Calculated properties

Within LDA, ZrSiC2 (P3m1) (remark: doubtful: it includes the strain energy of another functional's geometry) is found to have a formation energy of 0.0 eV per atom.
Sr4Ca3Ni3 (P63mc) was studied in GGA-PBE, where its lattice constant a equals 10.61 Å and its lattice constant c equals 6.531 Å.
Rb2PbO3 (Cmcm) was studied in GGA-PBEsol, where its density equals 5.854 g/cm³, its mean distance to the nearest neighbour equals 2.314 Å, its lattice constant a equals 10.77 Å, its lattice constant b equals 7.470 Å, its lattice constant c equals 6.010 Å and its mean distance from the Rb site to its 5 nearest neighbours equals 2.926 Å. Experiment gives Rb2PbO3 (Pnma) a density of 5.84 g/cm³ (single crystal, X-ray density, X-ray diffraction).
Within GGA-PBE, CoCu3Al8 (C2) ((001) plane strained biaxially by +0.5%) is found to have a calculated band gap of 0.0 eV.
Within GGA-PBE, AgCu4As3S4 (Pm) ((001) plane strained biaxially by -0.75%) is found to have a longest distance from Ag to its first shell of neighbours of 2.762 Å and a strain normal to the (001) plane of 0.744 %.
Within LDA, Zn4Ta2O9 (P-3c1) is found to have a volume of 11 Å³ per atom.
Cr4CN3 (Pm-3m) was studied in MACE-MPA-0 (machine-learned potential) (remark: not the ground state; without LO-TO splitting), where its highest zone-center phonon frequency equals 351 cm⁻¹.
PbSnO2 (P4mm) ((001) plane strained biaxially by +1.2%) was studied in LDA, where its energy relative to the unstrained cell equals 2.363 meV/atom and its mean in-plane stress, positive in tension equals 1.882 GPa.